Simulation summary

Crystal	Symmetry	Case	Method	Result
BaCd2P2	P-3m1	-1.5% biaxial strain in the (11-20) plane	PET-OMAD-S (machine-learned potential)	energy relative to the unstrained structure 3.799 meV/atom; average in-plane normal stress (+ tensile, − compressive) -1.689 GPa
rubidium potassium telluride RbKTe5	Cm, No. 8	-	PBEsol	mean first-shell distance at the Te site 2.975 angstrom